crystal; space group; system; theory; remark; result
Pt2 S3 Se3 Ti1; P3m1, No. 156; under biaxial strain of -4.5% in the (0001) plane, other dimensions fixed; r2SCAN+D3(BJ); -; "average DOS within approximately ±0.2 eV of the Fermi level 0.113 states/eV per atom; energy relative to the unstrained structure 56.39 meV atom⁻¹; average in-plane stress (σxx + σyy)/2 (tensile > 0) -10.45 GPa"
Ga1 Pd1 Zr1; P-6m2, No. 187; fixed NbPdGa cell; WC; doubtful; average DOS within approximately ±0.2 eV of the Fermi level 0.480 states/eV per atom
Zr2AlN; R-3m; -; DFT-HSE06; -; "average DOS within approximately ±0.2 eV of the Fermi level 0.281 states/eV per atom; average Fermi velocity 5.497 10⁵ m/s"
Ir1 Ti3; Cmcm, No. 63; -; r2SCAN+SOC; -; average DOS within approximately ±0.2 eV of the Fermi level 0.789 states/eV per atom
In2 Sc3 Ti3; Amm2, No. 38; -; DFT-PBEsol; -; "average DOS within approximately ±0.2 eV of the Fermi level 1.486 states/eV per atom; spin polarization P close to the Fermi level -19.76 %; largest local magnetic moment (spin contribution) 0.417 Bohr magnetons"
Mo1 Rh1; P21/m, No. 11; -; r2SCAN+SOC; -; "average DOS within approximately ±0.2 eV of the Fermi level 0.757 states/eV per atom; average Fermi velocity 5.195 10⁵ m/s"
Cu3 P1 Y1; I4mm, No. 107; -; mBEEF; -; average DOS within approximately ±0.2 eV of the Fermi level 0.340 states/eV per atom
Co2 Mo1; Cmcm, No. 63; -; HISS+SOC; -; average DOS within approximately ±0.2 eV of the Fermi level 0.472 states/eV per atom